Computed values

[r²SCAN+rVV10 with independent particles and HSE06's gap] Cs2ScGaBr6 (Fm-3m): electronic permittivity by independent particles = 3.81, Abbe number = 15.0, spread of the onset of absorption between polarisations = 0.00 eV, absorption coefficient at 589 nm = 0.00 per μm
[r²SCAN with independent particles and G0W0's gap] Be(OH)F (No. 31), gap: G0W0, wavelength: 157, thickness: 500: electronic permittivity by independent particles = 2.04
[r²SCAN+rVV10 with independent particles and HSE06's gap] Rb2Hg3Sn2F12 (R-3): electronic permittivity by independent particles = 3.24, spread of the onset of absorption between polarisations = 0.30 eV, limiting solar efficiency of a film 500 nm thick = 2.9 %, absorption coefficient at 589 nm = 0.00 per μm
[r²SCAN with independent particles and r²SCAN's gap] In3OBr (No. 160), gap: own, wavelength: 589, thickness: 500: electronic permittivity by independent particles = 9.19
[r²SCAN with independent particles and r²SCAN's gap] Ag2MgGeS4 (No. 82): electronic permittivity by independent particles = 6.13, spread of the onset of absorption between polarisations = 0.20 eV
[r²SCAN+rVV10 with independent particles and HSE06's gap] PbTiO3 (No. 160), gap: HSE06, wavelength: 589, thickness: 500: electronic permittivity by independent particles = 6.27 [experiment: PbTiO3 (P4mm): electronic permittivity = 6.25]
[r²SCAN+rVV10 with independent particles and HSE06's gap] NaCuHfS3 (No. 63): electronic permittivity by independent particles = 7.20, spread of the onset of absorption between polarisations = 1.01 eV, limiting solar efficiency of a film 500 nm thick = 26.6 %, absorption coefficient at 589 nm = 2.52 per μm
[an independent-particle absorption spectrum (r²SCAN+D4, shifted to HSE06's gap)] WOCl4 (No. 75): electronic permittivity by independent particles = 4.19, long-wave birefringence by independent particles = 0.283, long-wave refractive index by independent particles = 2.05, theoretical height of the onset of absorption above the band gap = 0.17 eV
[r²SCAN+rVV10 with independent particles and HSE06's gap] Ba2ZnN2 (No. 139): electronic permittivity by independent particles = 6.25, spread of the onset of absorption between polarisations = 0.59 eV, limiting solar efficiency of a film 500 nm thick = 24.6 %, absorption coefficient at 589 nm = 7.97 per μm
[r²SCAN with independent particles and HSE06's gap] tetragonal SnF2: electronic permittivity by independent particles = 3.25, Abbe number = 20.9, spread of the onset of absorption between polarisations = 0.02 eV, absorption coefficient at 589 nm = 0.00 per μm
[r²SCAN+rVV10 with independent particles and HSE06's gap] Ca2AgPCl2 (No. 194): electronic permittivity by independent particles = 5.68, spread of the onset of absorption between polarisations = 1.75 eV, limiting solar efficiency of a film 500 nm thick = 28.7 %, absorption coefficient at 589 nm = 6.65 per μm
[r²SCAN+rVV10 with independent particles and r²SCAN+rVV10's gap] CdInGaTe4 (No. 82): electronic permittivity by independent particles = 9.39, spread of the onset of absorption between polarisations = 0.19 eV
[r²SCAN with independent particles and vdW-DF-cx's gap] InGa3Se3S (P3m1): electronic permittivity by independent particles = 8.47, spread of the onset of absorption between polarisations = 1.09 eV
[r²SCAN+rVV10 with independent particles and HSE06's gap] cubic K2TeCl6 (Fm-3m), gap: HSE06, wavelength: 589, thickness: 500: electronic permittivity by independent particles = 4.01
[r²SCAN+rVV10 with independent particles and HSE06's gap] SnF3 (Fm-3m): electronic permittivity by independent particles = 2.42, Abbe number = 18.7, spread of the onset of absorption between polarisations = 0.00 eV, absorption coefficient at 589 nm = 0.00 per μm
[r²SCAN with independent particles and r²SCAN's gap] HgGaAsS (No. 160), gap: own, wavelength: 589, thickness: 500: electronic permittivity by independent particles = 10.81
[r²SCAN+rVV10 with independent particles and HSE06's gap] CsAuBr2Cl (No. 139): electronic permittivity by independent particles = 11.07, spread of the onset of absorption between polarisations = 0.88 eV, absorption coefficient at 589 nm = 42.37 per μm
[PBE with independent particles and HSE06's gap] AlSF (P-6m2), gap: HSE06, wavelength: 589, thickness: 500: electronic permittivity by independent particles = 3.59
[r²SCAN with independent particles and HSE06's gap] CsSbF6 (R-3), gap: HSE06, wavelength: 589, thickness: 500: electronic permittivity by independent particles = 2.07
[r²SCAN with independent particles and HSE06's gap] Ba(SCN)2 (No. 15), gap: HSE06, wavelength: 589, thickness: 500: electronic permittivity by independent particles = 3.58
[r²SCAN with independent particles and HSE06's gap] CaAc2HfS6 (No. 14): electronic permittivity by independent particles = 5.89, Abbe number = 13.0, spread of the onset of absorption between polarisations = 0.23 eV, limiting solar efficiency of a film 500 nm thick = 2.3 %, absorption coefficient at 589 nm = 0.00 per μm
[r²SCAN with independent particles and r²SCAN's gap] BaCdAsH (No. 156): electronic permittivity by independent particles = 9.58, spread of the onset of absorption between polarisations = 0.21 eV
[r²SCAN+rVV10 with independent particles and HSE06's gap] Rb2SeBr4 (P4/mmm): electronic permittivity by independent particles = 3.84, spread of the onset of absorption between polarisations = 2.38 eV, limiting solar efficiency of a film 500 nm thick = 0.2 %, absorption coefficient at 589 nm = 0.00 per μm
[an independent-particle absorption spectrum (r²SCAN, shifted to HSE06's gap)] CaThNb2O8 (C2): electronic permittivity by independent particles = 4.35, long-wave birefringence by independent particles = 0.095, long-wave refractive index by independent particles = 2.09, birefringence at 589 nm, if that lies below the direct gap = 0.104, refractive index at 589 nm, if that lies below the direct gap = 2.13, spread of the onset of absorption between polarisations = 0.11 eV
[r²SCAN with independent particles and optB86b-vdW's gap] SnGeS2 (No. 31): electronic permittivity by independent particles = 14.30, spread of the onset of absorption between polarisations = 0.11 eV
[r²SCAN with independent particles and HSE06's gap] Mg2Mo3O8 (No. 186): electronic permittivity by independent particles = 6.23, Abbe number = 9.5, spread of the onset of absorption between polarisations = 0.18 eV, limiting solar efficiency of a film 500 nm thick = 4.8 %, absorption coefficient at 589 nm = 0.00 per μm
[r²SCAN+rVV10 with independent particles and HSE06's gap] LiMgN (No. 166): electronic permittivity by independent particles = 4.46, spread of the onset of absorption between polarisations = 0.51 eV, limiting solar efficiency of a film 500 nm thick = 5.9 %, absorption coefficient at 589 nm = 0.00 per μm
[r²SCAN with independent particles and r²SCAN's gap] KGeSiH (No. 156): electronic permittivity by independent particles = 8.44, spread of the onset of absorption between polarisations = 0.86 eV
[r²SCAN+rVV10 with independent particles and HSE06's gap] BaS3 (No. 113): electronic permittivity by independent particles = 5.71, spread of the onset of absorption between polarisations = 0.69 eV, limiting solar efficiency of a film 500 nm thick = 9.6 %, absorption coefficient at 589 nm = 0.00 per μm
[r²SCAN with independent particles and HSE06's gap] HgZnGeS4 (No. 82): electronic permittivity by independent particles = 5.86, Abbe number = 10.5, spread of the onset of absorption between polarisations = 0.06 eV, limiting solar efficiency of a film 500 nm thick = 6.6 %, absorption coefficient at 589 nm = 0.00 per μm
[an independent-particle absorption spectrum (r²SCAN, shifted to HSE06's gap)] Mg2PaN3 (No. 12): electronic permittivity by independent particles = 5.90, Abbe number = 19.7, spread of the onset of absorption between polarisations = 0.06 eV, theoretical height of the onset of absorption above the band gap = 0.54 eV
[an independent-particle absorption spectrum (r²SCAN+rVV10, shifted to HSE06's gap)] Ca2ZnN2 (I4/mmm): electronic permittivity by independent particles = 5.68, long-wave birefringence by independent particles = 0.492, long-wave refractive index by independent particles = 2.38, spread of the onset of absorption between polarisations = 0.04 eV, theoretical height of the onset of absorption above the band gap = 0.98 eV